Formula & Space group & System & Functional & Remark & Result & measured \\
\hline
W$_{2}$MoSi$_{6}$ & Fmmm & - & r2SCAN & - & DOS near E$_{F}$ (about ±0.4 eV) 0.098 states/eV per atom & - \\
TiSi & - & (010) film, about 12 Å thick, with Ta for the outermost Ti & PBEsol & - & work function φ 3.97 eV & - \\
Sc$_{3}$AlN$_{4}$ & P4/mmm & $\mathrm{O_{i}}$ (q = 0) defect, 32-atom cell, from the pure elements & WC & doubtful: it includes the strain energy of another functional's geometry & ΔE$_{f}$ -0.78 eV & - \\
GeSi4 & C2/m & - & HSE06@PBE & - & calculated smallest direct gap 1.506 eV & - \\
Zr$_{2}$TaNb$_{5}$N$_{5}$ & Pmm2 & $\mathrm{Sn_{Nb}}$ defect (site 4 of 5), 1 in 10 & r2SCAN & - & ΔE$_{sub}$ 3.96 eV & - \\
CaH2O2 & P-3m1 & - & HSE06@PBE & - & calculated smallest direct gap 6.012 eV & - \\
(10-10) wurtzite MgTe surface & - & 12.0 Å film & PBE+D3(BJ) & - & electron affinity (EA) 3.39 eV & - \\
ZrTaS$_{4}$ & P-3m1 & - & PBE+D3(BJ) & - & formation energy from the elements -1.36 eV/atom & - \\
γ-CuBr & - & - & MACE-MPA-0 (machine-learned potential) & - & formation energy from the elements -0.37 eV/atom & formation enthalpy -25 kcal/mol (298 K) \\
(100) Ga$_{4}$AlP$_{5}$ surface & Imm2 & 5.8 Å film & PBE0@PBE & - & ionisation energy 6.27 eV & - \\
β-GaSe & - & free-standing 2D crystal, 3 layers & r2SCAN+D3(BJ) & - & ionisation energy 5.56 eV & GaSe (phase not stated): ionisation energy 5.4 eV \\
Zn$_{4}$S$_{2}$SeTe & Cm & - & PET-MAD-S 1.6+D3(BJ) (machine-learned potential) & - & K$_{0}$ 66 GPa & - \\
Ir$_{3}$Ni$_{2}$ & C2/m & - & PBEsol & - & DOS near E$_{F}$ (about ±0.2 eV) 1.371 states/eV per atom & - \\
(100) V$_{3}$B$_{4}$ surface & Immm & 7.4 Å film & PBEsol & - & surface energy σ 4.15 J/m^2 & - \\
Zn$_{3}$In$_{2}$S$_{6}$ & P3m1 & $\mathrm{Cu_{Zn}}$ defect (site 3 of 3), 1 in 9 & rev-vdW-DF2 & - & ΔE$_{sub}$ 0.77 eV & - \\
(101) W$_{4}$Mo$_{3}$ surface & I4/mmm & 9.3 Å film & PBEsol & - & work function φ 4.08 eV & - \\
InGaSe$_{2}$ & P4/mmm & $\mathrm{As_{Se}}$ defect (next to 2 Ga and 4 In), 1 in 16 & PBEsol & - & DOS near E$_{F}$ (about ±0.4 eV) 0.358 states/eV per atom & - \\
(100) Au$_{3}$CuSn$_{4}$ surface & C2/m & 5.4 Å film & r2SCAN & doubtful & DOS near E$_{F}$ (about ±0.2 eV) 0.460 states/eV per atom & - \\
(001) GeSiO$_{4}$ surface & P2$_{1}$/c & 9.4 Å film & HSE06 & - & ionisation energy 8.49 eV & - \\
(001) AgCuF$_{4}$ surface & P2$_{1}$/c & 10.6 Å film & LDA & - & work function φ 6.84 eV & - \\
(110) Na$_{2}$Te surface & Fm-3m & 10.4 Å film & PET-OMat-S (machine-learned potential) & - & surface energy σ 0.26 J/m^2 & - \\
W$_{3}$Mo$_{2}$Si$_{10}$ & C2/m & - & SCAN & - & DOS near E$_{F}$ (about ±0.4 eV) 0.092 states/eV per atom & - \\
GaSc2AlO6 & R3 & - & PBE & - & mass density 4.446 g cm⁻³; mean distance to the closest neighbouring atom 1.955 Å; a 5.171 Å; length of lattice vector c 13.68 Å; mean bond length at the Al site for 6-fold coordination 1.953 Å; mean bond length at the Sc site for 6-fold coordination 2.136 Å & - \\
(11-20) SnGeSSe surface & R3m & 4.0 Å film & PBEsol & - & surface energy σ 0.22 J/m^2 & - \\
WVS2Se2 & P3m1 & - & optB88-vdW & - & DOS near E$_{F}$ (about ±0.4 eV) 0.316 states/eV per atom; spin polarisation of the electronic states near the Fermi level -18.41 %; maximum local spin moment 0.713 μB & - \\
LaIrSi$_{3}$ & I4mm & $\mathrm{Pd_{Ir}}$ defect, 1 in 5 & PET-OMat-S (machine-learned potential) & - & ΔE$_{sub}$ 0.66 eV & - \\
Ta2NbSi6 & C222 & (001) surface, 13.2 Å film & PBEsol & doubtful: it includes the strain energy of another functional's geometry & surface energy σ 2.66 J/m^2 & - \\
LiBC5 & Amm2 & (010) surface, 7.6 Å film & PET-OMAD-S (machine-learned potential) & - & surface energy σ 3.58 J/m^2 & - \\
(001) Nb$_{2}$VSi$_{6}$ surface & C222 & 19.5 Å film & r2SCAN & - & DOS near E$_{F}$ (about ±0.2 eV) 0.573 states/eV per atom & - \\
InBF$_{4}$ & Pnma & $\mathrm{V_{F}}$ (q = 0) defect (site 1 of 3), 24-atom cell & HSE06@PBE & - & calculated largest eigenvalue gap in the neighborhood of the Fermi level 2.253 eV; calculated electronic gap between occupied and empty levels 1.618 eV; total spin moment per cell 1 μB; maximum local spin moment 0.104 μB & - \\
half-Heusler ZrCoBi & - & $\mathrm{Bi_{Zr}}$ (q = 0) defect, 48-atom cell, from the pure elements & PBE & - & ΔE$_{f}$ 2.98 eV & - \\
Pb$_{5}$Sn$_{2}$S$_{4}$Se$_{3}$ & Imm2 & - & LDA & doubtful: it includes the strain energy of another functional's geometry & formation energy from the elements -0.52 eV/atom & - \\